tetragonal LiCuO (I4/mmm) by PBEsol → energy relative to the Cmme structure -143.8 meV/atom
cubic Fe2Ni (Fd-3m) by MACE-MPA-0 (machine-learned potential) → energy relative to the Cmme structure 183.2 meV/atom
cubic InSn (Pm-3m) by rev-vdW-DF2 (remark: doubtful) → energy relative to the Cmme structure 9.77 meV/atom
orthorhombic TiMo (Cmmm) by PBEsol (remark: doubtful: it includes the strain energy of another functional's geometry) → energy relative to the Cmme structure -63.77 meV/atom